DFT results

PtPdTe<sub>3</sub> (R-3, no. 148) by r2SCAN+rVV10 -> states at the Fermi level per eV per atom of its element (Pd 4d) 0.40, states at the Fermi level per eV per atom of its element (Pt 5d) 0.24, states at the Fermi level per eV per atom of its element (Te 5s) 0.039, states at the Fermi level per eV per atom of its element (Te 5p) 0.43
In<sub>4</sub>Se<sub>3</sub>S (Pmn2<sub>1</sub>, no. 31) by r2SCAN+rVV10 (remark: elastically unstable) -> density 4.73 g/cm³
Ti<sub>3</sub>NbV<sub>2</sub>P<sub>6</sub>O<sub>24</sub> (R3, no. 146) by HSE06 -> calculated band gap 1.3 eV
RhMnAsO (P4/nmm, no. 129) by r2SCAN+rVV10 -> net moment 0.0 μB per atom
AlMn<sub>4</sub>CuSe<sub>8</sub> (F-43m, no. 216) by r2SCAN -> electrons per atom (filled shells, Cu 3d) 9.6, band centre from the Fermi level (filled shells, Cu 3d) -2.53 eV, electrons per atom (filled shells, Mn 3d) 5.3, band centre from the Fermi level (filled shells, Mn 3d) -3.54 eV, electrons per atom (filled shells, Al 3p) 1.6, electrons per atom (filled shells, Se 4p) 4.8
VAl<sub>2</sub>La<sub>3</sub>O<sub>9</sub> (C2/m, no. 12) by r2SCAN+U -> field gradient Vzz (Al) 0.031 ×10²¹ V/m², field gradient's asymmetry (Al) 0.77, quadrupole coupling size (Al) 0.110 MHz, highest NQR line (Al) 0.030 MHz, field gradient Vzz (V) -7.83 ×10²¹ V/m², field gradient's asymmetry (V) 0.02
LaAsO<sub>3</sub> (P2<sub>1</sub>/c, no. 14) by r2SCAN -> electron mass (at 2° from the normal to the bc plane) 0.72 m_e, electron mass (at 2° from c) 1.7 m_e, electron mass (along b) 7.0 m_e
LaRhZnGe2 (I-4m2) by r2SCAN -> field gradient Vzz (Zn) -0.15 ×10²¹ V/m², field gradient's asymmetry (Zn) 0.00, quadrupole coupling size (Zn) 0.449 MHz, highest NQR line (Zn) 0.135 MHz, field gradient Vzz (Ge) 7.25 ×10²¹ V/m², field gradient's asymmetry (Ge) 0.57
cubic Laves phase Ni<sub>2</sub>Pu (Fd-3m, no. 227) by r2SCAN -> colour CIELAB (L*) 80, colour CIELAB (a*) 4, colour CIELAB (b*) 1, colour CIELAB (C*) 4
KPb2Cl6 (P42/mnm) by r2SCAN+rVV10 -> states at the Fermi level 0.28 per eV per atom
PdBaF<sub>5</sub> (P-1, no. 2) by r2SCAN -> electron mass (at 2° from [101]) 1.4 m_e, electron mass (at 14° from the normal to the ac plane) 12 m_e
C22H18N4O2S2 (P-1) by r2SCAN+rVV10 -> electrons per atom (filled shells, C 2p) 2.7, band centre from the valence band top (filled shells, C 2p) -4.99 eV, electrons per atom (filled shells, H 1s) 0.7, band centre from the valence band top (filled shells, H 1s) -6.22 eV, electrons per atom (filled shells, O 2p) 4.6, band centre from the valence band top (filled shells, O 2p) -3.94 eV